Computed values

| formula | space group | theory | remark | formation energy [eV/atom] |
|---|---|---|---|---|
| La2RhPt3Sn4 | P-4m2 | BEEF-vdW | doubtful: it includes the strain energy of another functional's geometry | -0.81 |